crystal, space group, case, method, result
WIrO4, Cmmm, "(010) face, 6.8 Å thick film", PBE, surface energy 0.97 J m-2
Hf2Zr3N5, C2/m, "(100) surface, 4.6 Å film", PBEsol, mean nearest-neighbour (NN) spacing 2.062 Å; film thickness t from the outermost nuclear positions 3.390 Å; shortest interatomic contact 2.018 Å